Calculated properties

Q: What does r²SCAN give for Ta4CP3 (Pm-3m) (remark: doubtful: it includes the strain energy of another functional's geometry)?
A: The mixing energy relative to TaC and TaP in the Fm3̄m structure is 237.6 meV/atom.

Task: estimate the PBE+rVV10L result for cubic Ta₄C₃P (#221) (remark: doubtful: it includes the strain energy of another functional's geometry).
Answer: mixing energy relative to TaC and TaP in the Fm3̄m structure 281.8 meV/atom

Task: estimate the PBE+rVV10L result for tetragonal Ta₂CP (#123) (remark: doubtful: it includes the strain energy of another functional's geometry).
Answer: mixing energy relative to TaC and TaP in the Fm3̄m structure 341.9 meV/atom